Calculated properties

Compound & Space group & System & Theory & Result \\
\hline
In2TeMoO8 & Cmmm & (010) surface, 10.4 Å film & hybrid DFT (HSE06) & calculated band gap 0.44 eV \\
Ag$_4$Be$_2$SiGeTe$_8$ & Amm2 & - & DFT (PBEsol) & volume 27.7 Å³/atom \\